First-principles data

compound	case	method	remark	average Na–ligand bond length [angstrom]	smallest nearest-neighbor distance around Na [angstrom]	effective coordination number (ECN) of sodium	largest deviation of Na from its ideal lattice site [angstrom]	average Ta–ligand bond length [angstrom]	smallest nearest-neighbor distance around Ta [angstrom]
perovskite NaTaO3	(110) film at 0% biaxial strain, space group P-1	r2SCAN+rVV10	not checked against measurements	2.521	2.362	7.8	0.16	1.979	1.977